Calculated properties

Ti₂GaAs₃ [P-6m2], Ge_As defect (next to 3 Ga and 3 Ti), 1 in 12 / DFT (PBEsol) / energy of substitution: 0.3 eV
CsGaRe₂O₆ [P4/mmm], Sb_Re defect, 1 in 6 / PET-MAD-S 1.6 (machine-learned potential) / energy of substitution: 1.3 eV